{"formula": "monoclinic BaCO3", "xc": "HSE06", "high-frequency dielectric constant ε∞": 2.56, "frequency of the softest optical mode at the Brillouin-zone center [1/cm]": 64, "highest optical phonon frequency for q → 0 including the nonanalytic term [1/cm]": 1570}